Formula & Symmetry & System & Theory & Remark & Result \\
\hline
PtPdSi$_2$ & Pmc2$_1$ & (010) surface, 6.1 Å thick layer & LDA & doubtful: it includes the strain energy of another functional's geometry & surface energy 2.4 J/m2 \\
AlAs & - & slab model of the (11$\bar{2}$0) surface, thickness of about 9 Å, with substitution of the outermost As by P & PBEsol & - & mean distance to the nearest neighbour 2.480 Å; height between the outermost atoms 8.741 Å; distance from a replaced site to the nearest atom of the rest of the film 2.482 Å \\
Li$_2$Zn & R3m & (11$\bar{2}$0) surface, 5.7 Å thick layer & PBE & - & surface energy 0.5 J/m2 \\
Ge$_2$Si$_7$C$_3$ & Cm & neutral C vacancy (V$_\text{C}$) (site 2 of 3), 36-atom host supercell & LDA & - & computed gap between filled and empty levels 0.000 eV \\
MoPI & P6$_3$mc & nanosheet, 3-layer stack & rev-vdW-DF2 & - & density of states within about 0.2 eV of the Fermi level 0.407 states/eV per atom \\
rock salt LaTe & Fm$\bar{3}$m & - & revPBE+D3(BJ) & - & density of states within about 0.2 eV of the Fermi level 0.578 states/eV per atom; mean Fermi velocity 8.206 10⁵ m/s \\
MgZnSn$_2$O$_6$ & R3 & - & MACE-MPA-0 (machine-learned potential) & - & energy of formation -1.9 eV/atom \\
Li2TaNbO6 & R-3 & (11-20) surface, 5.2 Å film & r2SCAN & - & mean distance to the nearest neighbour 1.862 Å; distance between the film's outermost nuclei 5.512 Å; shortest distance between two atoms 1.773 Å \\
Pb$_3$ZrTi$_2$O$_9$ & Pmm2 & neutral Ti vacancy (V$_\text{Ti}$), 30-atom supercell, elemental reference states & AM05 & doubtful: it includes the strain energy of another functional's geometry & defect formation energy 12.2 eV \\
Sr$_2$Ta$_2$O$_7$ & Fd$\bar{3}$m & neutral Sr vacancy (V$_\text{Sr}$), 44-atom host supercell & SCAN & - & net spin moment of the cell 2 μB; largest spin moment on one atom 0.383 μB \\
TaWS$_2$Se$_2$ & P3m1 & neutral S vacancy (V$_\text{S}$) (next to 3 Ta), 24-atom host supercell & PBE & doubtful & density of states within about 0.4 eV of the Fermi level 0.325 states/eV per atom \\
LiGe$_2$N$_3$ & Cmc2$_1$ & (110) surface, 14.3 Å thick layer & r2SCAN & - & surface energy 1.5 J/m2 \\